AM05 gives the (001) surface plane of CrB-type BaPb (Cmcm) (9.6 Å thick film) a vacuum work function of 2.4 eV.
r²SCAN+rVV10 gives the (100) surface plane of ordered W0.5Mo0.5N (Imm2) (5.7 Å thick film) a vacuum work function of 4.6 eV.
PW91 predicts that the (010) surface plane of ordered ZrSi0.5Ge0.5 (P2_1/m) (3.9 Å thick film) has a vacuum work function of 3.6 eV.
SCAN predicts that the (10-10) surface plane of Fe2P-type Pt2Ge (P-62m) (11.7 Å thick film) has a vacuum work function of 5.2 eV.